Simulation summary

We ran r2SCAN+DMFT at 600 K on Mo2O3 [Pbca] (double counting: following, bands: r2scan, kelvin: 600) and found that its share of one kind of magnetic ion in the states at the poorer edge of the gap by DMFT is 0.00 %.

When Ca3O6Ti2 [C2/m, No. 12] (double counting: following, bands: r2scan, kelvin: 600) is calculated with r2SCAN+DMFT at 600 K, the share of one kind of magnetic ion in the states at the poorer edge of the gap by DMFT is 87 %.

We ran r2SCAN+DMFT at 600 K on Se3SiV [R-3, No. 148] (double counting: following, bands: r2scan, kelvin: 600) and found that its share of one kind of magnetic ion in the states at the poorer edge of the gap by DMFT is 72 %.

When Ni2O4Ta [P2/m, No. 10] (double counting: following, bands: r2scan, kelvin: 600) is calculated with r2SCAN+DMFT at 600 K, the share of one kind of magnetic ion in the states at the poorer edge of the gap by DMFT is 36 %.